First-principles data

Sn5S2Se2Te (Imm2) (-1.5% biaxial strain in the (010) plane) was studied in DFT-LDA, where its volume equals 25.0 Å³ per atom.
ZnGa2O4 (Fd-3m, cubic) (on the lattice of ZnAl2O4) was studied in optB88-vdW, where its theoretical min. direct gap equals 3.760 eV.